First-principles data

Crystal, Symmetry, Case, Method, Remark, Result
Ta3Ge2Si4, C222, -, r2SCAN, -, average DOS within approximately ±0.2 eV of the Fermi level 0.336 states/eV per atom
TaNbMoRh, "F-43m, #216", -, r2SCAN, -, average DOS within approximately ±0.2 eV of the Fermi level 0.938 states/eV per atom; average Fermi velocity 3.677 10⁵ m/s; direction-averaged Drude plasma frequency 5.284 eV; directionally averaged resistivity–mean free path product 8.152 10⁻¹⁶ Ω m²
MoAlC, "P4/nmm, #129", in the unit cell of NbAlC, HSE06, -, average DOS within approximately ±0.2 eV of the Fermi level 0.348 states/eV per atom
LaCaSi4, "P6/mmm, #191", -, PBEsol, -, "average DOS within approximately ±0.2 eV of the Fermi level 0.487 states/eV per atom; direction-averaged Drude plasma frequency 4.796 eV; Drude plasma frequency for light polarized in the basal plane 5.421 eV; ħω_p,c 3.196 eV; directionally averaged resistivity–mean free path product 14.07 10⁻¹⁶ Ω m²; basal-plane ρλ 11.36 10⁻¹⁶ Ω m²"
1T-SiTe2, -, -, HSEsol+SOC, doubtful, average DOS within approximately ±0.2 eV of the Fermi level 0.282 states/eV per atom; average Fermi velocity 5.560 10⁵ m/s
Sc3O, "P63/mcm, #193", -, HSE06, -, average DOS within approximately ±0.2 eV of the Fermi level 0.557 states/eV per atom
Nb2RuMo, "C2/m, #12", -, r2SCAN, -, average DOS within approximately ±0.2 eV of the Fermi level 0.698 states/eV per atom; average Fermi velocity 5.540 10⁵ m/s; direction-averaged Drude plasma frequency 6.721 eV; directionally averaged resistivity–mean free path product 7.378 10⁻¹⁶ Ω m²
V3Al, "P4/mmm, #123", -, BEEF-vdW, -, average DOS within approximately ±0.2 eV of the Fermi level 0.798 states/eV per atom; average Fermi velocity 2.671 10⁵ m/s
Au6InSn, "P-6m2, #187", -, PBEsol, -, average DOS within approximately ±0.2 eV of the Fermi level 0.338 states/eV per atom
Ag2AsS3, "Imm2, #44", "-4.5% biaxial strain in (100), no Poisson relaxation", LDA, "doubtful: the average over energy may be far from the value at the Fermi level itself, and can even change the other way", average DOS within approximately ±0.2 eV of the Fermi level 0.496 states/eV per atom
Zr3In2Al, "P4/mmm, #123", -, AM05, -, average DOS within approximately ±0.2 eV of the Fermi level 0.769 states/eV per atom
LaPd2Al3, "P6/mmm, #191", -, HSE06, -, average DOS within approximately ±0.2 eV of the Fermi level 0.386 states/eV per atom
TaPt3Zn2, "P4/mmm, #123", in the unit cell of VPt3Zn2, r²SCAN-L, -, average DOS within approximately ±0.2 eV of the Fermi level 0.331 states/eV per atom
ordered ZnGe0.5Si0.5Sb2, "I-42m, #121", -, TM, -, average DOS within approximately ±0.2 eV of the Fermi level 0.089 states/eV per atom
Zr6WPt, "I4/mmm, #139", P = 4.5 GPa, PBEsol, -, average DOS within approximately ±0.2 eV of the Fermi level 1.036 states/eV per atom
HfPt3Zr4N2, "Fmmm, #69", -, HSE03, -, average DOS within approximately ±0.2 eV of the Fermi level 0.722 states/eV per atom
TiIr2Al, I4/mmm, -, OFR2, -, average DOS within approximately ±0.2 eV of the Fermi level 0.234 states/eV per atom; average Fermi velocity 7.176 10⁵ m/s
Sn2In2Te5, "P-3m1, #164", -, mBEEF, -, average DOS within approximately ±0.2 eV of the Fermi level 0.208 states/eV per atom
MgYAuCu, "F-43m, #216", -, HSE03, -, average DOS within approximately ±0.2 eV of the Fermi level 0.607 states/eV per atom; average Fermi velocity 6.131 10⁵ m/s
TiRhAg, "C2/c, #15", -, HSE06, -, average DOS within approximately ±0.2 eV of the Fermi level 0.297 states/eV per atom; G_H 37.71 GPa; Young's modulus (Voigt–Reuss–Hill average) 105.4 GPa; isotropic Poisson ratio (VRH) 0.398; polycrystalline longitudinal sound velocity 4.895 km/s; S-wave velocity of the polycrystalline material 2.016 km/s
VPt5, P4/mmm, -, r²SCAN+SOC, -, average DOS within approximately ±0.2 eV of the Fermi level 1.022 states/eV per atom
Pb2FeWO6, Fm-3m, -, LAK, -, average DOS within approximately ±0.2 eV of the Fermi level 0.197 states/eV per atom; spin polarization near E_F -100 %; largest on-site spin moment 3.924 Bohr magnetons
FeCo2Ga3, "P4/mmm, #123", -, r2SCAN, doubtful: it relaxed to a cell whose proportions differ from the given one's by over 8%, average DOS within approximately ±0.2 eV of the Fermi level 0.453 states/eV per atom; spin polarization near E_F -44.85 %; largest on-site spin moment 2.586 Bohr magnetons
Ga2NSb, "Pmc21, #26", P = 4 GPa, LDA, -, average DOS within approximately ±0.2 eV of the Fermi level 0.207 states/eV per atom